Computed values

Task: estimate the r²SCAN result for Sr3Ga4 (space group Cmcm).
Answer: heat of formation -0.42 eV/atom

Task: estimate the r²SCAN result for Hf2TaSi2 (space group P4/mbm).
Answer: hafnium 5d occupation number per atom 3.2, band center ε_5d − EF of occupied Hf states -2.44 eV, tantalum 5d occupation number per atom 4.1, band center ε_5d − EF of occupied Ta states -1.80 eV, silicon 3p occupation number per atom 2.9 and band center ε_3p − EF of occupied Si states -3.56 eV

Q: What does r2SCAN+rVV10 shifted to the HSE06 gap give for BaGe2S5 (space group Fd-3m)?
A: The long-wavelength limit of the optical refractive index n∞ is 2.24, the optical permittivity ε_opt is 5.00, the 589 nm refractive index is 2.33, the reciprocal dispersive power is 18, the energy at which direct absorption first reaches 1 per micrometre is 3.58 eV and the theoretical offset of the absorption onset above the band gap is 0.22 eV.

Q: What does r2SCAN+U give for BaCrWO6 (space group C2)?
A: The total magnetic moment per atom is 0.22 Bohr magnetons per atom.

Q: What does r2SCAN+rVV10 give for CsZnNpS3 (space group Cmcm)?
A: The heat of formation is -1.61 eV/atom.

Task: estimate the r2SCAN+rVV10 result for CaPuI6 (space group R-3).
Answer: NN Pu–I separation 3.00 Å and NN Ca–I separation 3.12 Å

Q: What does r2SCAN+rVV10 give for LiScIn2Br6 (space group P21/c)?
A: The principal component of the electric field gradient at the lithium site is -0.009 ×10²¹ V/m², the EFG asymmetry parameter η at the Li site is 0.82, the magnitude of the Li quadrupole coupling constant is 0.0090 MHz, the highest NQR transition frequency for Li is 0.005 MHz, the principal component of the electric field gradient at the scandium site is 0.179 ×10²¹ V/m² and the EFG asymmetry parameter η at the Sc site is 0.97.

Task: estimate the r²SCAN result for SrGeO2S (space group Cmcm).
Answer: effective mass of holes in the a direction 1.4 m_0, mh* (∥ c) 1.6 m_0 and hole eff. mass (b direction) 3.8 m_0

Task: estimate the r2SCAN+rVV10 result for CsNaTcBr6 (space group P-31c).
Answer: cesium 5p occupation number per atom 6.0, Cs 5p-band center vs. VBM (occupied states) -6.83 eV, technetium 4d occupation number per atom 5.3, Tc 4d-band center vs. VBM (occupied states) -2.56 eV, bromine 4p occupation number per atom 5.4 and Br 4p-band center vs. VBM (occupied states) -1.43 eV

Task: estimate the r²SCAN result for Sr2PtRhO6 (space group C2/m).
Answer: size of the spin moment per rhodium atom with spin-orbit interaction included 0.47 μB

Task: estimate the r²SCAN result for MgUB2O7 (space group Pbcm).
Answer: hole eff. mass (b direction) 2.7 m_0 and mh* (∥ c) 2.9 m_0

When Ba2MgPuO6 (Fm-3m) is measured, the formation enthalpy is -2995.8 kJ/mol (single crystal, 298.15 K).
Q: What does r2SCAN+U give for Ba2MgPuO6 (space group Fm-3m)?
A: The heat of formation is -3.05 eV/atom.

Measurements on BeSe (zincblende, F-43m) find a smallest direct gap of 5.5 eV (direct gap at zone centre).
Q: What does r2SCAN+rVV10 give for BeSe (space group P-3m1)?
A: The theoretical minimum vertical gap between the valence and conduction bands is 4.73 eV.

Q: What does r2SCAN+U give for triclinic perovskite BiNiO3?
A: The bulk modulus divided by modulus of rigidity is 1.90, the longitudinal speed of sound is 4.92 km/s, the shear-wave speed cs is 2.74 km/s, the Debye-averaged speed of sound is 3.05 km/s, the TD is 399 K and the glass limit of κ_lat is 1.1 W/(m·K).

Task: estimate the r²SCAN result for Pd3Ag13 (space group Amm2).
Answer: ⟨q_Bader⟩(Pd) -0.21 e and ⟨q_Bader⟩(Ag) 0.05 e

Q: What does HSE give for Tl5NpS5 (space group P-1)?
A: The theoretical energy band gap is 1.32 eV.

Task: estimate the r²SCAN result for CuScSe2 (space group C2/m).
Answer: magnitude of the Sc quadrupole coupling constant 1.68 MHz and highest NQR transition frequency for Sc 0.357 MHz

Q: What does r²SCAN give for BaNiGa (space group P213)?
A: The real part of the relative permittivity at 633 nm is -0.41 and the imaginary permittivity ε″ at 633 nm is 20.

Q: What does r2SCAN+rVV10 give for Cs2Li2PaSe4 (space group C2/m)?
A: The modulus of rigidity is 17.9 GPa, the Young's modulus (Y) is 45.1 GPa, the Poisson's coefficient ν is 0.26, the D_calc is 5.19 g cm⁻³, the hydrostatic bulk modulus is 31.2 GPa and the elastic anisotropy index Aᵁ is 0.42.

Q: What does r2SCAN + SOC give for SrCaCuO3 (space group Imm2)?
A: The m_orb(Cu) for M ∥ c is 0.016 μB and the orbital magnetic moment of copper with spins along the b axis is 0.016 μB.

Q: What does r²SCAN give for ZrTaB4 (space group P6/mmm)?
A: The total DOS at the Fermi energy calculated with SOC is 0.21 per eV per atom and the cohesive energy with SOC is 7.20 eV/atom.

Q: What does r²SCAN give for AuIn5 (space group C2/m)?
A: The unscreened free-carrier plasma energy ħω_p is 7.24 eV, the unscreened plasma energy (minimum over polarisation directions) is 6.46 eV, the first (lowest) plasmon energy is 11.00 eV, the plasmonic figure of merit −ε′/ε″ at 633 nm is 1.6, the percentage of solar radiation absorbed by an opaque slab is 16 % and the visible light transmittance of a 10 nm film is 15 %.

Task: estimate the r²SCAN result for PdCu2Au (space group Fm-3m).
Answer: abs. cross section per particle volume (small sphere in water, 400–700 nm) 23 μm²/μm³ and abs. cross section per particle volume (small sphere in water, 700–1350 nm) 4.8 μm²/μm³

Task: estimate the r²SCAN result for Sc2MgIn (space group Fm-3m).
Answer: total magnetic moment per atom 0.00 Bohr magnetons per atom

Q: What does r²SCAN give for WNi6Sb (space group Pmm2)?
A: The tungsten 5d occupation number per atom is 5.0, the band center ε_5d − EF of occupied W states is -3.38 eV, the nickel 3d occupation number per atom is 8.9, the band center ε_3d − EF of occupied Ni states is -2.18 eV, the antimony 5s occupation number per atom is 1.5 and the band center ε_5s − EF of occupied Sb states is -11.37 eV.

Task: estimate the r²SCAN result for Pt3AuO6 (space group Cmmm).
Answer: CIELAB lightness 66, a* value 12, CIE 1976 b* coordinate -1 and C* (CIELAB color) 12

Q: What does r2SCAN+rVV10 shifted to the HSE06 gap give for KYHgSe3 (space group Cmcm)?
A: The refractive index along the a axis at 589 nm is 2.74, the refractive index along the b axis at 589 nm is 2.59 and the index of refraction along c at a wavelength of 589 nm is 2.83.

Task: estimate the r2SCAN shifted to the HSE06 gap result for CuCrHfS4 (space group Imma).
Answer: refractive index along the a axis at 589 nm 3.92, refractive index along the b axis at 589 nm 3.46 and index of refraction along c at a wavelength of 589 nm 3.53

Task: estimate the r2SCAN+U result for CuCoFeF6 (space group P42nm).
Answer: effective mass of electrons 7.10 m_0

Task: estimate the r²SCAN result for CaNi3Ge2 (space group P6/mmm).
Answer: theoretical energy band gap 0.00 eV

Q: What does r²SCAN give for SrIn6Sn2 (space group P4/mmm)?
A: The Sr 4d partial density of states at the Fermi level per eV per Sr atom is 0.28, the In 5s partial density of states at the Fermi level per eV per In atom is 0.13, the In 5p partial density of states at the Fermi level per eV per In atom is 0.26, the Sn 5s partial density of states at the Fermi level per eV per Sn atom is 0.057 and the Sn 5p partial density of states at the Fermi level per eV per Sn atom is 0.44.

Q: What does r²SCAN give for MgAg2Au (space group F-43m)?
A: The Drude plasma energy ħΩ_p is 8.53 eV, the root-mean-square Fermi velocity is 13.3 ×10⁵ m/s and the product of electrical resistivity ρ and carrier mean free path λ is 9.09 ×10⁻¹⁶ Ω m².